Computed values

According to PET-OMat-S+D3(BJ) (machine-learned potential), an ultrathin sheet of Zn6P3I2Cl (remark: doubtful: the cell and its end members may not have kept one structure) has a ΔE_mix vs. isostructural 2D Zn2PI and 2D Zn2PCl of -7.308 meV per atom.